Compound; Space group; Method; Remark; Mixing energy relative to La3AlN and Y3AlN in the Pm-3m structure [meV atom⁻¹]
La2YAlN; P4/mmm; HSE06; doubtful: it includes the strain energy of another functional's geometry; 26.25